diamond cubic Si, Mn interstitial (Mn<sub>i</sub>), charge +1, spin 2, about C3v symmetry, nucleus: Si with 4 Si at 2.35 to 2.36 Å, 4.75 Å from the atom with the most spin | r²SCAN on HSE06 geometries | ∫(ρ↑ − ρ↓) dV over the atom's Voronoi cell 0.004 electrons